K₄Ba₅Pt₄Zn₄C₁₂ (space group P-3m1), no spin / r2SCAN+rVV10 / ρ: 5.05 g/cm3 / cohesive energy: 5.12 eV/atom / DOS at EF: 0.294 per eV per atom
ZnBeS₂ (space group Pna2₁), neutral point defect Vac_Zn, Zn-rich / DFT (r2SCAN) / formation energy: 4.77 eV
InMoF6 (space group R-3) / hybrid DFT (HSE06) / calculated band gap: 3.48 eV
Zr₂Co₂Ga₃Al₇ (space group I4mm), (001) facet / DFT (r2SCAN) / r²SCAN adsorption energy of H: -0.33 eV / r²SCAN adsorption energy of N: -1.90 eV / r2SCAN-calculated ΔΔE_ads(H − N): 1.57 eV
(H₃O)₃(N₂O₅)(NO₃)₃ (space group P1) / hybrid DFT (HSE06) / calculated Eg^dir: 5.11 eV
K₂BaV₂(PO₄)₄ (space group P-1) / r2SCAN+U / ρ: 3.34 g/cm3 / decomposition energy ΔEd (compound minus competing phases): 22 meV atom⁻¹
CsRbTeCl₂F₄ (space group P-1) / derived from HSE06, and from the study of self-trapping (r2SCAN, with the carrier's self-interaction removed) / calculated band gap minus the self-trapped hole level depth: 2.04 eV
CoAsO₄ (space group P3₁21) / r2SCAN+U / atomic volume: 14.4 Å³ per atom
Ca₂Zr₅O₁₂ (space group P-1) / DFT (r2SCAN) / E_f: -3.65 eV/atom
Cu₆SnO₈ (space group Fm-3m) / r2SCAN+U+rVV10 / E_f: -0.98 eV/atom
CsAcTh₂Te₄ (space group R-3m) / DFT (r2SCAN) / compression modulus: 43 GPa
W₂TeSe₃ (space group R3m) / DFT (r2SCAN) / compression modulus: 32 GPa
Bi₃TeS₂ (space group P-3m1), (0001) facet / r2SCAN+rVV10 / WF: 5.27 eV
LaInTe₂ (space group R-3m) / r2SCAN+rVV10 / atomic volume: 36.5 Å³ per atom
Sr₂TaN₃ (space group C2/c) / hybrid DFT (HSE06) / calculated Eg^dir: 3.54 eV / calculated electronic band gap Eg with SOC included: 3.50 eV
InAl₂P₃ (space group Cc) / DFT (r2SCAN) / ρ: 3.29 g/cm3 / decomposition energy ΔEd (compound minus competing phases): 3 meV atom⁻¹ / cohesive energy: 3.92 eV/atom
Li₄OCl₂ (space group I4/mmm) / DFT (r2SCAN) / net magnetization: 0.00 μB/atom
NaCl-type PaAs, (100) facet / DFT-PBEsol / WF: 3.29 eV
Mo₉O₂₃F₈ (space group P1) / r2SCAN+U+rVV10, with faces that a learned potential relaxed and DFT didn't / formation energy of a 5 nm nanoparticle from MLIP-relaxed slabs (no DFT relaxation): -1.984 eV/atom
Ag₄₇S₂₄I (space group P2/m), (11-1) facet / DFT (r2SCAN) (remark: perhaps lowered by a distortion) / γ_surf: 0.36 J/m^2
Mg29O28 (space group P4/mmm) / DFT (r2SCAN) / net magnetization: 0.00 μB/atom
Ta₅Bi₂Te₂ (space group P4/mmm) / r2SCAN+rVV10 / atomic volume: 24.0 Å³ per atom
SrNdAlGeO6 (space group P42/m), (111) surface / DFT (r2SCAN) / γ_surf: 1.58 J/m^2
AgAlCl₄ (silver tetrachloroaluminate) (space group Cmmm) / DFT (r2SCAN) / atomic volume: 22.9 Å³ per atom